Simulation summary

## Σ3 (110) twist grain boundary in CsCl-type RuAl
LAK + Landauer transport results
remark: the same calculation in r2SCAN missed its lab check on pure metals' clean boundaries
specific resistance (resistance × area): 1.09 fΩ m²
mean probability of electron backscattering at the interface: 59.7 %
Landauer–Büttiker conductance per unit area: 0.5477 ×10¹⁵ S/m²

## noncentrosymmetric orthorhombic Pca2₁ polymorph of HfO$_2$, film orientation (011), biaxial strain ε = -2%
DFT-PBEsol results
remark: not checked against measurements
lattice parameter a: 5.124 angstrom
b-axis lattice parameter: 5.023 angstrom
c-axis lattice constant: 5.032 angstrom